DFT results

With mBJ, we obtain for InAl3P2SbAs (space group #38) a calculated bandgap of 0.60 eV.
With DFT-HSE06, we obtain for In2Al2As3Bi (space group Pmm2) a calculated bandgap of 0.24 eV.
With DD-r2SCANH, we obtain for Sn2SiGeSe6 (space group #4) a calculated bandgap of 1.65 eV.
Calculations on antiperovskite Ca3SnO (-1.5% uniaxial deformation along [111]) with r2SCAN0 yield a calculated bandgap of 1.24 eV.